Calculated properties

Crystal	Symmetry	System	Theory	Remark	Result
InLi2Pr	Fm-3m, No. 225	-	SevenNet-l3i5 (machine-learned potential)	-	longitudinal sound speed in the polycrystalline material 3.600 km s⁻¹; S-wave velocity of the polycrystalline material 1.847 km s⁻¹; ΘD (elastic) 220.3 K
PtCoBr6	C2/m, No. 12	spins alternating (001) planes	B1WC	-	theoretical energy band gap 2.39 eV
CdSnSeTe	Pmmm, No. 47	at 2 GPa	LDA	-	theoretical energy band gap 0.00 eV
ordered Mg0.5Cd0.5Te	P-4m2, No. 115	-	r2SCAN	-	reciprocal of the direction-averaged inverse hole effective mass 0.347 mₑ; Hill shear modulus 13.90 GPa; E_VRH 37.30 GPa; elastic stiffness constant C11 61.87 GPa; elastic stiffness constant C12 22.70 GPa
Pb4Fe	P4/mcc, No. 124	-	PET-OMat-S (machine-learned potential)	-	average volume per atom 28.1 Å^3/atom
Cu2SrGeSe4	P3221, No. 154	on the lattice of SrCu2GeS4	PBEsol	-	median photon energy of the optical transitions 4.014 eV
SrCaAu2Ga2	P-3m1	-3% uniaxial strain along [0001]	HSE06	-	theoretical energy band gap 0.00 eV
C4H6N4O3Se2	P-1, No. 2	-2.4% biaxial strain in the (100) plane	r2SCAN+D3(BJ)	-	first-shell O bond distance (max.) 1.614 Å
Co3Pd	P-6m2	spins ferromagnetic	HSE06	-	DOS near EF (about ±0.2 eV) 0.306 states/eV per atom; spin polarisation near the Fermi level -38.11 %; maximum site-projected spin moment 1.945 μB
Al4IrRh3	P4/mmm, No. 123	+1% biaxial strain in the (110) plane	HSE06	-	DOS near EF (about ±0.2 eV) 0.164 states/eV per atom; strain energy per atom 3.459 meV/atom; mean biaxial stress (tension positive) 4.095 GPa
ScKO2	P63/mmc, No. 194	at 10 GPa	HSE06	-	theoretical energy band gap 5.54 eV
ScLaMgO4	Aem2, No. 39	-	SevenNet-l3i5+D3(BJ) (machine-learned potential)	-	heat of formation -3.19 eV per atom
CdSn4Se2Te3	R3m, No. 160	-	PET-OMAD-S (machine-learned potential)	-	heat of formation -0.35 eV per atom
Ir4TaCa2Si3	P-4m2, No. 115	-	MS2	-	DOS near EF (about ±0.2 eV) 0.575 states/eV per atom
Co2SrO3	Cmmm, No. 65	-	r2SCAN	-	heat of formation -1.64 eV per atom
TaRbCs2OF5	I4mm, No. 107	-	PBEsol	doubtful: a missing or small moment may come from starting with too little spin, or none	heat of formation -2.78 eV per atom
ordered HgS0.25Se0.5Te0.25	P2/m, No. 10	-	PBEsol	-	average volume per atom 23.4 Å^3/atom
InPt4La2Si3	P-4m2, No. 115	+2% biaxial strain in the (001) plane	r2SCAN	-	DOS near EF (about ±0.2 eV) 0.477 states/eV per atom; strain energy per atom 6.851 meV/atom; mean biaxial stress (tension positive) 2.513 GPa
Mo3Cr4	C2/m, No. 12	on the lattice of Ti4Mo3	r2SCAN	-	theoretical energy band gap 0.00 eV
Zr3Pd5	P4/mmm	+0.75% uniaxial strain along [110]	r2SCAN	-	cell parameter a 3.474 Å; lattice constant c 11.70 Å; mass density 9.475 g/cm^3; mean nearest-neighbour distance 2.792 Å; smallest first-neighbour distance of palladium 2.754 Å; first-shell Pd bond distance (max.) 2.961 Å
ordered In0.5Ga0.5As	R-3m, No. 166	-0.75% biaxial strain in the (11-20) plane	PBEsol	-	average volume per atom 20.5 Å^3/atom
TiTa2SiC4	P3m1, No. 156	-	MACE-MPA-0 (machine-learned potential)	-	average volume per atom 12.8 Å^3/atom
C4H10N4O2	P-1	at 2 GPa	HSE06+BSE	doubtful: the cell may not be fully relaxed	Eb (lowest direct exciton) 1.660 eV; excitation energy of the lowest-lying bright excitonic state 5.313 eV
Pt5Ta	P-62m, No. 189	-	r2SCAN	-	DOS near EF (about ±0.2 eV) 0.655 states/eV per atom